Computed values

Compound & Space group & Case & Functional & Remark & Result \\
\hline
NbVO5 & Cc, monoclinic & under uniaxial strain of +2% in the [010] direction & r2SCAN & - & maximum first-shell bond length around oxygen 2.167 Å; mean strain normal to the load axis -0.520 % \\
LaY3Zn3Ga & R-3m, rhombohedral & R-3m ordering, 25% unlike pairs & PBEsol & - & mean density of states in a window of roughly ±0.4 eV centred on E_F 0.843 states/eV per atom; ΔE relative to the R3m ordered structure (50% unlike pairs) -3.209 meV per atom \\
Rb2SiSb2 & Ibam, orthorhombic & - & PBEsol & - & effective mass of electrons 0.78 m₀ \\
Co3Ru2 & P4/mmm, tetragonal & - & BEEF-vdW & doubtful & formation enthalpy 0.16 eV atom⁻¹ \\
potassium tetrahydridozincate & I4/mmm, tetragonal & - & PBEsol & doubtful & directionally averaged hole effective mass (harmonic mean) 0.413 m₀ \\
C8H4N2 & P21/c, monoclinic & under an applied pressure of 4.5 GPa & non-SCC DFTB+LJ (tight binding) & - & effective mass of electrons 3.66 m₀ \\
nitrogen dioxide & P-1, triclinic & under an applied pressure of 1.5 GPa & HSE06+D3 & - & effective mass of electrons 2.32 m₀ \\
NdCuO3 & Pm-3m & - & SevenNet-0 (machine-learned potential) & without LO-TO splitting & maximum zone-center phonon frequency (no LO-TO splitting) 587 cm^-1 \\
Fe3Cu & Pmm2, orthorhombic & - & BEEF-vdW & doubtful: it includes the strain energy of another functional's geometry & energy difference ΔE with respect to the P63/mmc ordered configuration -29.60 meV per atom \\
CdSn5O6 & - & sheet, -0.8% biaxial strain in its plane & WC & doubtful & ionization potential (IP) 4.67 eV \\
Zn6Te5O & I222, orthorhombic & - & LDA & - & mean density of states in a window of roughly ±0.4 eV centred on E_F 0.131 states/eV per atom \\
C2H6Hg & P21/c, monoclinic & - & HSE06+D3 & - & minimum first-shell coordination distance d_min of H 1.090 Å; maximum first-shell bond length around hydrogen 1.092 Å \\